Q: What does r2SCAN meta-GGA give for a Li substitutional on Be paired with an O vacancy in wurtzite beryllium monoxide (in the q = -1 charge state) (remark: such values missed their lab check, which had only other elements; functionals differ on Be's initial-state shifts)?
A: The mean initial-state Be 1s binding energy shift of 3 atoms at 2.0 Å from the defect centre, relative to the pristine crystal is -0.51 eV, the initial-state chemical shift of the beryllium 1s binding energy for one atom 2.6 Å from the centre of the defect, referenced to the perfect lattice is -0.85 eV and the mean initial-state Be 1s binding energy shift of 4 atoms at 2.8 Å from the defect centre, relative to the pristine crystal is -0.83 eV.